DFT-r2SCAN run on ThCr2Si2-type SrPd2Sb2 in I4/mmm finished: a-axis lattice constant = 4.649 angstrom, c-axis lattice parameter = 11.006 angstrom; vs experimental value: a = 4.588, c = 10.737 Å (high-temperature form, ThCr2Si2 type)